Simulation summary

BP (F-43m) at 3.12% O occupancy of the P site (1.3×10²¹ O atoms per cm³), without spin-orbit coupling, r2SCAN cell size and shape kept as before doping, periodically spaced neutral dopants, local point group 3m | LAK on r2SCAN geometries (remark: not checked against measurements; other states lie between the host-like edges) | theoretical ΔEg on doping (host-like band edges): 0.176 eV
clean Ru(0001), band of the bend of CH bonded to two C and Co (the 5th highest in wavenumber of 6 such; 2 modes per cell) at the reacting site after the step CoCp(CO)2 → Co(C5H5)(CO)* + CO*, supercell cross-section 1.0 nm² | r2SCAN+rVV10 (remark: not checked against measurements; the product may have lower forms) | IIR per cell (E ⊥ surface): 0.4 km/mol
clean (10-10) surface of wurtzite ZnO, surface Zn atom (bonded to 3 O, and to Cl of the adsorbate; level with the adsorbate-free surface's top heavy atom) beside intact adsorbed MoO2Cl2, surface coverage 0.75 nm⁻² | r2SCAN on r2SCAN+rVV10 geometries (remark: partly dissociated, with a bond stretched by over 18%; at best metastable, as a reacted form is lower) | Bader effective charge of zinc in the ground state: 1.26 e | Bader charge of Zn with the core hole (hole charge included): 1.83 e
h-BN [P63/mmc], silicon substitutional on boron, total spin moment of 0 μB in the +1 charge state and 1 μB in the 0 charge state | r2SCAN (remark: one vibration describes it poorly; such values missed their lab check) | HR factor, q = +1, starting at the q = 0 geometry: 40 | ħω_eff, charge state q = +1, along the +1/0 configuration coordinate: 42 meV | ħω_eff, charge state q = 0, along the +1/0 configuration coordinate: 25 meV | PL FWHM (0 K, hole capture, initial charge 0): 0.44 eV
CH3CH2O adsorbed on a Rh(111) slab already carrying 2.5 Me-amd per nm², 1.57 nm² cell, Me-amd: N,N'-dimethylacetamidinate | rev-vdW-DF2 (remark: this method missed its lab check on clean surfaces; the clean surface's cell may differ in width) | ΔE_ads relative to the clean surface (positive = weaker adsorption): 0.06 eV
CH3CH2I* dissociation to CH2CH2I* + H* on (CH3)3CN/Mo(110) with 2.9 (CH3)3CN species/nm², cell cross-section 1.75 nm^2 | harmonic transition-state theory on optB88-vdW//rev-vdW-DF2 (remark: the same calculation in rev-vdW-DF2 missed its lab check on clean surfaces' barriers; the barrier may be too high, as the path starts above the reactants' lowest state; the path may rise further; any barrier to entering the layer is left out; only an estimate, as no saddle converged; further bonds break past the saddle) | log10(sr) at 300 °C, with sr the reactive sticking coefficient without blocking by the layer: -2.0
amorphous InGaZnO_x (In/Ga/Zn molar ratio 1/3/6), Zn atom (bonded to 3 O and 1 H; to 4 O without the defect; 1.72 Å from the defect) at an O vacancy holding one H (charge +1; as H on metal; the missing O was bonded to 1 Ga and 2 Zn; nearest metals Zn at 1.8 Å, Ga at 1.8 Å, Ga at 2.8 Å, Zn at 2.9 Å and Zn at 3.4 Å) | HSE06 on r2SCAN geometries (remark: such values missed their lab check; a learned potential made the glass) | ⁶⁷Zn quadrupolar coupling constant C_Q: -11.9 MHz
gaseous PdF(hfac)⁻, doublet, anion of: fluoro(hexafluoroacetylacetonato)palladium | ωB97X-D3(BJ) | ZPE: 1.846 eV
Ce-doped anatase TiO2 (I41/amd) with 6.25% of the Ti sites substituted (1.8×10²¹ cm⁻³), regularly spaced neutral dopants, constrained to the pristine r2SCAN cell, no SO coupling | r2SCAN (remark: not checked against measurements) | number of free charge carriers in the host bands per impurity atom: 0.00
freestanding (100)-oriented film of rocksalt GaN (Fm-3m, 8 cation layers thick), 2×2 slab, coverage of 2 H2O per 36 Å² on each face | LDA on r2SCAN+rVV10 geometries (remark: not checked against measurements; it may have no barrier to the lower form; sensitive to the arrangement of H; only metastable) | absolute value of the vacuum-level discontinuity across the film: 0.00 eV
monoclinic HfO2 [P21/c], technetium substitutional on hafnium, charge +3, atom: O with 1 Tc at 1.80 Å and 2 Hf at 2.27 to 2.32 Å, 1.8 Å from the defect | r2SCAN | ground-state partial charge on oxygen from Bader analysis: -0.96 e | Δq_Bader(O) relative to the pristine bulk: 0.33 e
beta-Ga2O3, iron–zinc complex (Fe_Ga–Zn_Ga), charge -1, spin 5/2, on the Ga site with 4 O at a mean 1.84 Å and the Ga site with 6 O at a mean 2.00 Å, about C1 symmetry, nucleus: O with 2 Ga at 1.83 Å and 1 Fe at 1.97 Å, 1.97 Å from the atom with the most spin | r2SCAN on HSE06 geometries (remark: in a test radical the isotropic part was over 25% off the all-electron value) | ¹⁷O isotropic hyperfine coupling constant: -18.1 MHz | ¹⁷O anisotropic hfi parameter (A∥ − a)/2: -1.89 MHz
Sb2Te3, lattice Te atom given an initial recoil energy, tetradymite structure, PKA bonded to 6 Sb, 140-atom supercell at 0 K, r2SCAN+rVV10 lattice, recoil about 3° off a bond axis, pointing toward that neighbour, 3° from the nearest bond direction, 132° from the c axis, impact parameter 0.2 Å with the Sb atom 3.2 Å ahead | r2SCAN molecular dynamics (remark: not checked against measurements) | minimum recoil energy to leave any persistent lattice defect: 8.69 eV
baddeleyite (O2Zr), hafnium–oxygen complex (Hf_Zr–O_i), charge -1, spin 1/2, about C1 symmetry, nucleus: O with 1 O at 2.04 Å, 1 Hf at 2.08 Å and 2 Zr at 2.15 to 2.21 Å, 2.04 Å from the atom with the most spin | HSE06 (remark: this charge is never the stable one) | ¹⁷O isotropic hyperfine coupling constant: -54.7 MHz | ¹⁷O anisotropic hfi parameter (A∥ − a)/2: -64.1 MHz | ¹⁷O quadrupole coupling constant: -4.03 MHz | electric field gradient asymmetry parameter: 0.35 | local spin population from Voronoi analysis: 0.380 electrons | PAW-sphere s spin population of the atom: 0.009 electrons
α-quartz O2Si, arsenic–gallium complex (As_Si–Ga_Si), charge -1, spin 1/2, about C1 symmetry, nucleus: O with 2 Si at 1.60 to 1.61 Å, 4.21 Å from the atom with the most spin | PBEsol on HSE06 geometries (remark: this charge is never the stable one) | ¹⁷O isotropic hyperfine coupling constant: -7.28 MHz | ¹⁷O anisotropic hfi parameter (A∥ − a)/2: -2.35 MHz | ¹⁷O quadrupole coupling constant: -4.60 MHz | local spin population from Voronoi analysis: 0.014 electrons
a shorted capacitor of tetragonal (P4mm) BaTiO3 (001) between Pt(001) electrodes, 17 cation planes thick, ending in BaO, fcc Pt strained to fit the film, abrupt single-domain model, with Ca in place of all the outermost cations at its top interface, polarized away from the top interface, reached by spontaneous reversal from the opposite polarity, planes counted from the interface that the polarization points away from | r2SCAN+rVV10 (remark: not checked against measurements) | average Bader charge of the cations in cation plane 13: 1.56 e | average Bader charge of the cations in cation plane 14: 2.28 e | average Bader charge of the cations in cation plane 15: 1.57 e | average Bader charge of the cations in cation plane 16: 2.27 e | average Bader charge of the cations in cation plane 17: 1.54 e
bare θ-TaN(0001), Ta termination, ordered monolayer of the thiol C6H6S (R-SH → RS* + ½ H2, R = phenyl), molecular coverage 4.48 nm⁻², 2 per periodic cell | BEEF-vdW on rev-vdW-DF2 geometries (remark: not checked against measurements; the uncoated surface has a lower, rebuilt form; a ring has leant over, and binds through its carbons) | reaction energy per molecule relative to the uncoated surface and gas-phase molecules (negative = favorable): -2.49 eV
cubic O3Y2, silicon–zirconium complex (Si_Y–Zr_Y), C1 geometry, q = -1 | RPBE at r2SCAN's lattice | mean Si–O distance (defect Si to 2 O neighbours): 1.732 Å
amorphous GeSe2, reaction Ge-Se + HCl → Ge-Cl + H-Se of one molecule with one Ge-Se bond, mean over 3 typical bonds | r2SCAN on r2SCAN+rVV10 geometries (remark: the same calculation in r2SCAN+rVV10 missed its lab check on reaction energies; a learned potential made the glass) | reaction energy relative to the gas-phase molecule and the pristine glass (negative = exothermic): 0.62 eV
Ni(111) + 1.2 Cl nm⁻² (terrace), etch step *NiCl + *Cl → NiCl2(g) (the Ni is an adatom, and takes Cl from the terrace), 0.83 nm^2 surface supercell | r2SCAN+rVV10 (remark: not checked against measurements) | reaction energy excluding product desorption: -0.05 eV
attack of F⁻(aq) that cleaves the Hf–O linkage in HfF3–OSi(OH)3 (a molecular model of hafnium silicate), 3 additional explicit H₂O, etchant at 1 mol L⁻¹, path starting with binding of the new group at the metal center | ωB97M-V/C-PCM//B3LYP-D4 (remark: this method missed its lab check; the change with temperature is unreliable; the metal has fewer neighbors than in many solids, so may react far more easily than its film; the metal may hold too few waters; ωB97M-V's barriers on metals are below measured ones; forms with a further bridge, which can be much lower, were left out) | log10(k_Eyring/s⁻¹) per bond at 80 °C with 1 mol/L etchant: 4.9
CH2NC adsorbed on Al/Cu-terminated η2-CuAl(001) (axes b < c < a) | optB88-vdW//rev-vdW-DF2 (remark: the same calculation in rev-vdW-DF2 missed its lab check) | ΔEf (vs. CH4(g), NH3(g), H2(g)): 3.00 eV
aqueous reaction of HF2⁻ and NH4⁺ with SiH(OH)2-NHSiH3 (a model cluster for Si3N4) that breaks the Si–N bond, with 3 extra water molecules treated explicitly, 1 mol L⁻¹ preassembled etchant, via an associative pathway | PBE0-D3(BJ)/SMD//B3LYP-D4 (remark: this method missed its lab check) | G_rel of the product complex (25 °C, reference: infinitely separated reactants): -26.2 kJ mol⁻¹
ZnSnO3 with an amorphous structure, one Ne atom | transition-state theory on r2SCAN+rVV10 (remark: not checked against measurements; a learned potential made the glass; uncertain by an order of magnitude or more; a real film may be far more permeable; in some cells the energy may include a settling of the glass, or the gas only turns or shifts at the saddle) | log10 permeability in mol/(m s Pa) at 25 °C (dilute-gas limit, median of 3 cells): -49.8 | log10 permeability in mol/(m s Pa) at 200 °C (dilute-gas limit, median of 3 cells): -36.5 | log10 permeability in mol/(m s Pa) at 400 °C (dilute-gas limit, median of 3 cells): -29.8